{"formula": "zinc monoxide", "sg": "P63mc", "case": "Fe substituting for Zn at the I1 intrinsic stacking fault on (0001), charge state +1", "xc": "r²SCAN", "magnetic moment of Fe at the site nearest the fault plane [μB]": 4.02, "local magnetic moment on Fe in the bulk-like region away from the fault [μB]": 4.02}
{"formula": "indium mononitride", "sg": "P63mc", "case": "Fe substituting for In at an IDB*-type inversion domain boundary on (10-10), charge state 0", "xc": "r²SCAN", "magnetic moment of Fe at the site nearest the fault plane [μB]": 3.90, "local magnetic moment on Fe in the bulk-like region away from the fault [μB]": 3.91}
{"formula": "molybdenum", "sg": "Im-3m", "case": "Fe replacing Mo at the peak of the γ-surface path for a 1/2[1-11] displacement on (110)", "xc": "r²SCAN", "magnetic moment of Fe at the site nearest the fault plane [μB]": 2.82, "local magnetic moment on Fe in the bulk-like region away from the fault [μB]": 2.89}